Computed values

OH-terminated amorphous SiO<sub>2</sub> (4.1 OH nm⁻²), reaction O-H* + SiMe(OMe)3 → O-SiMe(OMe)2* + MeOH (first ligand exchange), cell area 1.45 nm² by HSE06-D3(BJ)//r²SCAN+rVV10 (remark: r2SCAN+rVV10 missed its lab check on barriers; one patch of a glass that a learned potential made) -> forward barrier from the adsorbed state 1.35 eV, energy of the transition state with respect to the infinitely separated reactants 0.03 eV, reverse energy barrier from the product state before desorption 1.30 eV, overall barrier for reaction and desorption, taken as the largest uphill energy difference from any earlier to any later state 1.35 eV